Simulation summary

r²SCAN run on VP4 [C2/m] finished: largest spin moment within a sphere = 0.97 μB